Q: What does HSE06//r²SCAN+rVV10 give for the reaction O(surface) + 2 HCl(g) → 2 Cl(surface) + H2O(g) on chlorine-modified α-quartz SiO2(0001), obtained from the bare siloxane-terminated surface by replacing 2.8 O/nm² with 2 Cl apiece (lateral cell area of 1.44 nm²) (remark: not checked against measurements; a rebuilt layer, which a real surface needn't reach)?
A: The integral reaction energy at this coverage, averaged from zero coverage is 0.38 eV and the mean energy change of the reaction on going from 1.4 nm⁻² to this coverage is 0.39 eV.

Task: estimate the ωB97M-V/SMD//B3LYP-D4 result for Si–Si bond cleavage by water in the Si cluster model Si(SiH3)2(OH)-SiH3 in the aqueous phase (alternative associative route rather than the lowest found, in neat water with 4 additional explicit waters) (remark: this method missed its lab check).
Answer: overall free-energy barrier ΔG‡ (25 °C, largest climb from the reactants or any earlier minimum) 104.4 kJ/mol

Task: estimate the ωB97M-V with measured sublimation enthalpies and rev-vdW-DF2's formation energy of the solid result for the reaction Co(CO)3(NO)(g) + 2/3 Si3H8(g) → CoSi2(s) + 3 CO(g) + 8/3 H2(g) + NO(g) (remark: this method missed its lab check).
Answer: ΔH_r at 298 K -1.43 eV

Task: estimate the r²SCAN with semicore states result for an O atom (bonded to 1 In, 1 Ga and 2 Zn at 1.82 to 2.37 Å) in amorphous In-Ga-Zn-O (In:Ga:Zn = 1:2:1) (pristine structure from quench run 3) (remark: such values missed their lab check; a learned potential made the glass).
Answer: ¹⁷O C_Q 3.62 MHz